DFT results

DFT (PBEsol) run on NiCo2B (space group Pnma), +2.25% biaxial strain in the (001) plane finished: longest distance from Ni to its first shell of neighbours = 2.062 Å, strain normal to the (001) plane = -2.364 %
DFT (PBE) run on Co3Ni2Si10 (space group Immm, No. 71), uniaxial [100] strain of +2.4% finished: longest distance from Ni to its first shell of neighbours = 2.377 Å, mean transverse strain = -0.641 %
DFT (PBEsol) run on Ni3Ag3Sn2 (space group Amm2), -1% biaxial strain in the (001) plane finished: longest distance from Ni to its first shell of neighbours = 3.122 Å, strain normal to the (001) plane = 1.588 %
DFT (PBE) run on Ni4GeSi3 (space group Pm), -1.5% biaxial strain in the (001) plane finished: longest distance from Ni to its first shell of neighbours = 2.799 Å, strain normal to the (001) plane = 1.398 %
DFT (PBEsol) run on Ni3Sn2Bi2 (space group Cm, No. 8), uniaxial [100] strain of +3% finished: longest distance from Ni to its first shell of neighbours = 2.969 Å, mean transverse strain = -0.782 %
DFT (PBEsol) run on NiCu3Al3 (space group Cm, No. 8), uniaxial [010] strain of -0.75% finished: longest distance from Ni to its first shell of neighbours = 3.075 Å, mean transverse strain = 0.418 %
DFT (PBE) run on orthorhombic TiNiSi, (001)-plane biaxial strain: +1% finished: longest distance from Ni to its first shell of neighbours = 2.931 Å, strain normal to the (001) plane = -0.678 %
DFT (PBEsol) run on Ru3Ni (space group Immm, No. 71) finished: longest distance from Ni to its first shell of neighbours = 2.749 Å
DFT (PBEsol) run on Ni3Sn2Sb2 (space group Cm), -2.4% biaxial strain in the (001) plane finished: longest distance from Ni to its first shell of neighbours = 2.812 Å, strain normal to the (001) plane = 2.563 %
DFT (PBE) run on B19′ NiTi, (010)-plane biaxial strain: -3% finished: longest distance from Ni to its first shell of neighbours = 2.839 Å, strain normal to the (010) plane = 3.363 %
DFT (PBEsol) run on PdNi3Si4 (space group Pm), +3% biaxial strain in the (001) plane finished: longest distance from Ni to its first shell of neighbours = 2.822 Å, strain normal to the (001) plane = -3.033 %
DFT-LDA run on Ni3Cu3Sn2 (space group Pmm2), -1.2% biaxial strain in the (001) plane finished: longest distance from Ni to its first shell of neighbours = 2.740 Å, strain normal to the (001) plane = 1.570 %